Simulation summary

| crystal | symmetry | method | result |
|---|---|---|---|
| Na$_{3}$O$_{8}$V$_{3}$ | No. 15 | r²SCAN+DMFT at 600 K with no U on the anions, paramagnetic, at long wavelengths | long-wave refractive index by DMFT 2.12 |
| MoO$_{6}$Pb$_{3}$ | No. 15 | a photodiode's simulation (drift-diffusion, with HSE06's gap and AMSET on r²SCAN's bands) | bandwidth-efficiency product 0.00 GHz |